DFT results

(Sc, Li) co-doped anatase TiO2 (2 Sc_Ti + 2 Li_i in 8 f.u.), lowest arrangement found, stress-free, space group P-1, the ideal anatase cell's axes a ≤ b, single domain at 0 K and fixed strain by DFT (PBEsol) (remark: the same calculation in r2SCAN+rVV10 missed its lab check; functionals give different space groups) → lowest principal static permittivity 21.5, middle principal static permittivity 44.7, highest principal static permittivity 83.6
rutile TiO2 with 2 Al_Ti and 1 V_O per 16-f.u. cell, lowest arrangement found, (100) film clamped to the lattice of RuO2, space group P1, the ideal rutile cell's axes, single domain at 0 K and fixed strain by DFT-LDA (remark: the same calculation in r2SCAN+rVV10 missed its lab check; the rutile cell can't hold a distortion that may lower it; the cell is polar, so this may be a frozen ferroelectric's response; undoped rutile TiO2 comes out much too soft) → lowest principal static permittivity 55.6, middle principal static permittivity 84.6, highest principal static permittivity 92.2
rutile-based superlattice of TiO2 and SiO2 layered parallel to the (001) plane, 1 and 1 cation planes in turn, stress-free, space group Cmmm, the ideal rutile cell's axes a ≤ b, single domain at 0 K and fixed strain by DFT-LDA (remark: the same calculation in r2SCAN+rVV10 missed its lab check; functionals disagree over twofold along one direction; undoped rutile TiO2 comes out much too soft) → lowest principal static permittivity 18.9, middle principal static permittivity 31.0, highest principal static permittivity 206
BaSnO3 in its perovskite form, (111) film at +2% biaxial strain, space group R-3c, pseudocubic axes a ≤ b ≤ c, single domain at 0 K and fixed strain by DFT (PBEsol) (remark: not checked against measurements; functionals give different space groups; the gap is narrow, which makes responses unsure) → lowest principal static permittivity 22.1, middle principal static permittivity 22.9, highest principal static permittivity 23.0
(Zn + W)-doped rutile TiO2 (8-f.u. cell, Ti sites substituted with 1 Zn and 1 W), lowest arrangement found, stress-free, space group Cm, the ideal rutile cell's axes a ≤ b, single domain at 0 K and fixed strain by r2SCAN+rVV10 with PBEsol's Born charges and ε∞ (remark: this method missed its lab check; a very soft mode makes the permittivity uncertain along one axis; functionals give different space groups; the cell is polar, so this may be a frozen ferroelectric's response; undoped rutile TiO2 comes out much too soft) → lowest principal static permittivity 72.2, middle principal static permittivity 89.7, highest principal static permittivity 331
rutile TiO2 with 2 Al for Ti and 1 O vacancy in 8 formula units, lowest arrangement found, (110) film at -1% biaxial strain, space group Cm, the ideal rutile cell's axes a ≤ b, single domain at 0 K and fixed strain by r2SCAN+rVV10 with PBEsol's Born charges and ε∞ (remark: this method missed its lab check; undoped rutile TiO2 comes out much too soft) → lowest principal static permittivity 23.3, middle principal static permittivity 26.7, highest principal static permittivity 47.1
rutile-phase TiO2 with 2 substitutional Ce on the Ti sublattice per 8-formula-unit supercell, one quasi-random cell, stress-free, space group P1, the ideal rutile cell's axes a ≤ b, single domain at 0 K and fixed strain by r2SCAN+rVV10 with PBEsol's Born charges and ε∞ (remark: this method missed its lab check; the rutile cell is partly reconstructed; the cell is polar, so this may be a frozen ferroelectric's response; undoped rutile TiO2 comes out much too soft) → lowest principal static permittivity 54.1, middle principal static permittivity 60.3, highest principal static permittivity 75.2
perovskite BaTiO3:Zr (2 Zr_Ti per 8 f.u.), one quasi-random cell, stress-free, space group Cm, pseudocubic axes a ≤ b ≤ c, single domain at 0 K and fixed strain by DFT (PBEsol) (remark: the same calculation in r2SCAN+rVV10 missed its lab check; the cell is polar, so this may be a frozen ferroelectric's response) → lowest principal static permittivity 26.8, middle principal static permittivity 50.6, highest principal static permittivity 55.6